DFT results

| compound | space group | case | functional | remark | result |
|---|---|---|---|---|---|
| 1T-TiTe2 | P-3m1 | +4.5% shear strain between [1-100] and [0001] | r2SCAN-L | - | density of states within about 0.2 eV of the Fermi energy 0.461 states/eV per atom; Fermi velocity averaged over the Fermi surface 3.678 10⁵ m/s |
| tetragonal CaZrCu2 | P4/mmm | - | DFT (PBEsol) | doubtful | Fermi velocity averaged over the Fermi surface 2.903 10⁵ m/s; bare c-axis plasma frequency ωp,c 2.302 eV |
| orthorhombic CdPbSnSe2Te | Imm2 | - | r2SCAN meta-GGA | - | V/N 28.5 Å³ per atom |
| AuGeAs2 | C2/m | at 10 GPa | r2SCAN meta-GGA | - | V/N 18.1 Å³ per atom |